Compound & Symmetry & experiment & Method & Result \\
\hline
Ca$_2$MgCrN$_4$ & Pmn2$_1$ & - & r2SCAN & m*$_{DOS}$ (electrons) 5.3 m0; conduction-band effective DOS at 300 K 3e+20 cm⁻³; energy separation between the two lowest conduction bands 0.06 eV; hole effective mass m$_h$* 2.2 m0; m$_h$* (DOS) 2.3 m0; effective DOS N$_v$ (T = 300 K) 8.6e+19 cm⁻³ \\
TiP$_4$O$_{12}$ & C2/c & - & r2SCAN & m*$_{DOS}$ (electrons) 11 m0; conduction-band effective DOS at 300 K 9.6e+20 cm⁻³; energy separation between the two lowest conduction bands 0.10 eV; hole effective mass m$_h$* 11 m0; m$_h$* (DOS) 7.8 m0; effective DOS N$_v$ (T = 300 K) 5.5e+20 cm⁻³ \\
SrLaO$_2$(O$_2$) & Cm & - & r2SCAN & m*$_{DOS}$ (electrons) 3.6 m0; conduction-band effective DOS at 300 K 1.7e+20 cm⁻³; energy separation to the next conduction band of the same spin 4.18 eV; E$_{CBM}$(opposite spin) − E$_{CBM}$ 4.08 eV; hole effective mass m$_h$* 3.4 m0; m$_h$* (DOS) 2.3 m0 \\
Ca$_2$YbSbO$_6$ & Pc & - & r2SCAN & m*$_{DOS}$ (electrons) 27 m0; conduction-band effective DOS at 300 K 3.4e+21 cm⁻³; energy separation to the next conduction band of the same spin 0.00 eV; E$_{CBM}$(opposite spin) − E$_{CBM}$ 3.32 eV; hole effective mass m$_h$* 13 m0; m$_h$* (DOS) 4.9 m0 \\
Ti$_2$Pd$_2$InBi & I$\bar{4}$2d & - & r2SCAN & m*$_{DOS}$ (electrons) 2.0 m0; conduction-band effective DOS at 300 K 7.2e+19 cm⁻³; energy separation between the two lowest conduction bands 0.00 eV; hole effective mass m$_h$* 1.4 m0; m$_h$* (DOS) 4.0 m0; effective DOS N$_v$ (T = 300 K) 2e+20 cm⁻³ \\
Cu$_2$InBSe$_4$ & I$\bar{4}$ & - & r2SCAN & m*$_{DOS}$ (electrons) 0.12 m0; conduction-band effective DOS at 300 K 1.1e+18 cm⁻³; energy separation between the two lowest conduction bands 1.14 eV; hole effective mass m$_h$* 1.0 m0; m$_h$* (DOS) 3.9 m0; effective DOS N$_v$ (T = 300 K) 1.9e+20 cm⁻³ \\
C$_{20}$H$_{10}$La$_2$O$_{18}$ & P$\bar{1}$ & - & r2SCAN+rVV10 & m*$_{DOS}$ (electrons) 6.7 m0; conduction-band effective DOS at 300 K 4.4e+20 cm⁻³; energy separation between the two lowest conduction bands 0.16 eV; hole effective mass m$_h$* 6.0 m0; m$_h$* (DOS) 10 m0; effective DOS N$_v$ (T = 300 K) 8.4e+20 cm⁻³ \\
SrBiTaO$_6$ & P$\bar{3}$1c & - & r2SCAN & m*$_{DOS}$ (electrons) 1.0 m0; conduction-band effective DOS at 300 K 2.7e+19 cm⁻³; energy separation between the two lowest conduction bands 0.00 eV; hole effective mass m$_h$* 6.3 m0; m$_h$* (DOS) 10 m0; effective DOS N$_v$ (T = 300 K) 7.9e+20 cm⁻³ \\
Na2LiCdCl5 & Cmc21 & - & r2SCAN & m*$_{DOS}$ (electrons) 0.45 m0; conduction-band effective DOS at 300 K 7.7e+18 cm⁻³; energy separation between the two lowest conduction bands 0.63 eV; hole effective mass m$_h$* 2.0 m0; m$_h$* (DOS) 4.2 m0; effective DOS N$_v$ (T = 300 K) 2.2e+20 cm⁻³ \\
SrVAsO$_6$ & P$\bar{3}$1c & - & r2SCAN & m*$_{DOS}$ (electrons) 2.6 m0; conduction-band effective DOS at 300 K 1e+20 cm⁻³; energy separation between the two lowest conduction bands 0.00 eV; hole effective mass m$_h$* 5.1 m0; m$_h$* (DOS) 12 m0; effective DOS N$_v$ (T = 300 K) 9.8e+20 cm⁻³ \\
Ba$_9$Ge$_4$O & I4/m & - & r2SCAN & m*$_{DOS}$ (electrons) 0.42 m0; conduction-band effective DOS at 300 K 6.7e+18 cm⁻³; energy separation between the two lowest conduction bands 0.24 eV; hole effective mass m$_h$* 1.1 m0; m$_h$* (DOS) 1.9 m0; effective DOS N$_v$ (T = 300 K) 6.7e+19 cm⁻³ \\
apatite-type Sr$_5$H(PO$_4$)$_3$ & - & - & r2SCAN & m*$_{DOS}$ (electrons) 2.8 m0; conduction-band effective DOS at 300 K 1.1e+20 cm⁻³; energy separation between the two lowest conduction bands 0.54 eV; hole effective mass m$_h$* 4.1 m0; m$_h$* (DOS) 5.8 m0; effective DOS N$_v$ (T = 300 K) 3.5e+20 cm⁻³ \\
LaCuCl$_4$ & I4$_1$/amd & - & r2SCAN+rVV10 & m*$_{DOS}$ (electrons) 36 m0; conduction-band effective DOS at 300 K 5.5e+21 cm⁻³; energy separation between the two lowest conduction bands 0.00 eV; hole effective mass m$_h$* 5.1 m0; m$_h$* (DOS) 13 m0; effective DOS N$_v$ (T = 300 K) 1.2e+21 cm⁻³ \\
Rb2PbGeO4 & Pmmn & - & r2SCAN & m*$_{DOS}$ (electrons) 3.8 m0; conduction-band effective DOS at 300 K 1.9e+20 cm⁻³; energy separation between the two lowest conduction bands 0.00 eV; hole effective mass m$_h$* 1.1 m0; m$_h$* (DOS) 5.6 m0; effective DOS N$_v$ (T = 300 K) 3.4e+20 cm⁻³ \\
Rb$_3$YF$_7$ & Cm & - & r2SCAN & m*$_{DOS}$ (electrons) 3.8 m0; conduction-band effective DOS at 300 K 1.8e+20 cm⁻³; hole effective mass m$_h$* 19 m0; m$_h$* (DOS) 15 m0; effective DOS N$_v$ (T = 300 K) 1.5e+21 cm⁻³; VB1–VB2 splitting in the spin channel of the VBM 0.11 eV \\
BaAlGeH & P3m1 & - & r2SCAN & m*$_{DOS}$ (electrons) 1.8 m0; conduction-band effective DOS at 300 K 5.9e+19 cm⁻³; energy separation between the two lowest conduction bands 1.49 eV; hole effective mass m$_h$* 0.69 m0; m$_h$* (DOS) 1.4 m0; effective DOS N$_v$ (T = 300 K) 4e+19 cm⁻³ \\
Ca$_2$Ag$_3$RuO$_6$ & C2/m & - & r2SCAN & m*$_{DOS}$ (electrons) 1.8 m0; conduction-band effective DOS at 300 K 6.3e+19 cm⁻³; energy separation to the next conduction band of the same spin 0.53 eV; hole effective mass m$_h$* 3.7 m0; m$_h$* (DOS) 5.0 m0; effective DOS N$_v$ (T = 300 K) 2.8e+20 cm⁻³ \\
CsMoF$_7$ & Pa$\bar{3}$ & - & r2SCAN & m*$_{DOS}$ (electrons) 38 m0; conduction-band effective DOS at 300 K 5.8e+21 cm⁻³; energy separation between the two lowest conduction bands 0.00 eV; valence-band separation E$_{v1}$ − E$_{v2}$ 0.00 eV \\
SrPb$_2$Br$_6$·5H$_2$O & C2/c & - & r2SCAN & m*$_{DOS}$ (electrons) 2.3 m0; conduction-band effective DOS at 300 K 9e+19 cm⁻³; energy separation between the two lowest conduction bands 0.18 eV; hole effective mass m$_h$* 6.1 m0; m$_h$* (DOS) 8.5 m0; effective DOS N$_v$ (T = 300 K) 6.3e+20 cm⁻³ \\
RaBe$_2$Si$_2$O$_7$ & Pmn2$_1$ & - & r2SCAN & m*$_{DOS}$ (electrons) 0.41 m0; conduction-band effective DOS at 300 K 6.5e+18 cm⁻³; energy separation between the two lowest conduction bands 1.22 eV; hole effective mass m$_h$* 7.8 m0; m$_h$* (DOS) 15 m0; effective DOS N$_v$ (T = 300 K) 1.4e+21 cm⁻³ \\
LiVF$_4$ & P2$_1$/c & - & r2SCAN+U & m*$_{DOS}$ (electrons) 22 m0; conduction-band effective DOS at 300 K 2.5e+21 cm⁻³; energy separation to the next conduction band of the same spin 0.00 eV; E$_{CBM}$(opposite spin) − E$_{CBM}$ 1.23 eV; hole effective mass m$_h$* 9.7 m0; m$_h$* (DOS) 8.3 m0 \\
Fr$_3$AuCl$_2$ & Immm & - & r2SCAN+rVV10 & m*$_{DOS}$ (electrons) 1.3 m0; conduction-band effective DOS at 300 K 3.9e+19 cm⁻³; energy separation between the two lowest conduction bands 0.12 eV; hole effective mass m$_h$* 1.0 m0; m$_h$* (DOS) 3.0 m0; effective DOS N$_v$ (T = 300 K) 1.3e+20 cm⁻³ \\
Tl$_3$Sc$_2$PuSe$_6$ & C2/m & - & r2SCAN+rVV10 & m*$_{DOS}$ (electrons) 13 m0; conduction-band effective DOS at 300 K 1.2e+21 cm⁻³; energy separation to the next conduction band of the same spin 0.01 eV; hole effective mass m$_h$* 12 m0; m$_h$* (DOS) 3.4 m0; effective DOS N$_v$ (T = 300 K) 1.6e+20 cm⁻³ \\
TlCoGaF$_6$ & C2 & - & r2SCAN+U & m*$_{DOS}$ (electrons) 30 m0; conduction-band effective DOS at 300 K 4.1e+21 cm⁻³; energy separation to the next conduction band of the same spin 0.57 eV; E$_{CBM}$(opposite spin) − E$_{CBM}$ 0.44 eV; hole effective mass m$_h$* 33 m0; m$_h$* (DOS) 18 m0 \\
Ba$_2$AcNpO$_6$ & P2$_1$/c & - & r2SCAN & m*$_{DOS}$ (electrons) 20 m0; conduction-band effective DOS at 300 K 2.3e+21 cm⁻³; energy separation to the next conduction band of the same spin 0.00 eV; hole effective mass m$_h$* 20 m0; m$_h$* (DOS) 10 m0; effective DOS N$_v$ (T = 300 K) 8.4e+20 cm⁻³ \\
Mg3Fe3(AsO4)4 & P21/c & - & r2SCAN+U & m*$_{DOS}$ (electrons) 0.44 m0; conduction-band effective DOS at 300 K 7.4e+18 cm⁻³; energy separation to the next conduction band of the same spin 0.30 eV; m$_h$* (DOS) 25 m0; effective DOS N$_v$ (T = 300 K) 3.2e+21 cm⁻³; VB1–VB2 splitting in the spin channel of the VBM 0.00 eV \\
MnInVF$_6$ & C2 & - & r2SCAN+U & m*$_{DOS}$ (electrons) 17 m0; conduction-band effective DOS at 300 K 1.7e+21 cm⁻³; energy separation to the next conduction band of the same spin 1.57 eV; E$_{CBM}$(opposite spin) − E$_{CBM}$ 1.28 eV; hole effective mass m$_h$* 4.6 m0; m$_h$* (DOS) 3.8 m0 \\
LiMn3Ti2O10 & P1 & - & r2SCAN+U & m*$_{DOS}$ (electrons) 13 m0; conduction-band effective DOS at 300 K 1.2e+21 cm⁻³; energy separation to the next conduction band of the same spin 0.02 eV; hole effective mass m$_h$* 4.7 m0; m$_h$* (DOS) 6.9 m0; effective DOS N$_v$ (T = 300 K) 4.5e+20 cm⁻³ \\
CsHgCl$_3$ & P3$_2$ & - & r2SCAN+rVV10 & m*$_{DOS}$ (electrons) 0.46 m0; conduction-band effective DOS at 300 K 7.9e+18 cm⁻³; energy separation between the two lowest conduction bands 1.56 eV; hole effective mass m$_h$* 1.4 m0; m$_h$* (DOS) 3.2 m0; effective DOS N$_v$ (T = 300 K) 1.5e+20 cm⁻³ \\
SnS & Fddd & SnS (orthorhombic, Pnma): hole mass = 0.95 m_e (density-of-states) & r2SCAN+rVV10 & m*$_{DOS}$ (electrons) 0.96 m0; conduction-band effective DOS at 300 K 2.3e+19 cm⁻³; energy separation between the two lowest conduction bands 0.00 eV; hole effective mass m$_h$* 0.23 m0; m$_h$* (DOS) 0.46 m0; effective DOS N$_v$ (T = 300 K) 7.8e+18 cm⁻³ \\
Na$_2$GaCrF$_8$ & Cmmm & - & r2SCAN+U & m*$_{DOS}$ (electrons) 9.7 m0; conduction-band effective DOS at 300 K 7.6e+20 cm⁻³; energy separation to the next conduction band of the same spin 0.72 eV; E$_{CBM}$(opposite spin) − E$_{CBM}$ 0.88 eV; m$_h$* (DOS) 20 m0; effective DOS N$_v$ (T = 300 K) 2.3e+21 cm⁻³ \\
RhGeF$_6$ & P$\bar{1}$ & - & r2SCAN & m*$_{DOS}$ (electrons) 4.6 m0; conduction-band effective DOS at 300 K 2.5e+20 cm⁻³; energy separation to the next conduction band of the same spin 3.58 eV; E$_{CBM}$(opposite spin) − E$_{CBM}$ 0.54 eV; hole effective mass m$_h$* 9.1 m0; m$_h$* (DOS) 5.4 m0 \\